Computed values

Within BLYP, CsKGaCl₅ (Imm2, no. 44) is found to have a mean electronic relative permittivity of 2.324 and a long-wavelength refractive index (mean over directions) of 1.524.
BaTiV₂O₈ (P3̄m1, no. 164) was studied in MS0 (remark: doubtful: it includes the strain energy of another functional's geometry), where its energy of formation equals -2.9 eV per atom.
LaTi₂Zn₄ (I4/mmm, no. 139) was studied in HSE, where its calculated band gap equals 0.0 eV.
Within EV93, magnesium cyanamide (R3̄m, no. 166) is found to have a calculated band gap of 4.1 eV.
Within HISS+SOC, InSnSb (F4̄3m, no. 216) is found to have a lowest optical phonon at the zone centre (negative if imaginary) of 71.90 cm⁻¹.
Ba₂CdO₃ (P3̄m1, no. 164) was studied in PET-MAD-S 1.6 (machine-learned potential), where its lowest optical phonon at the zone centre (negative if imaginary) equals 59.41 cm⁻¹.
Within HSE, Si₄GeC₃ (Cm, no. 8) is found to have a calculated band gap of 0.0 eV.
Within GGA-PBEsol, NaAg3ZrSe4 (P-43m) (-1% biaxial strain in the (111) plane) is found to have a volume of 27 Å³ per atom.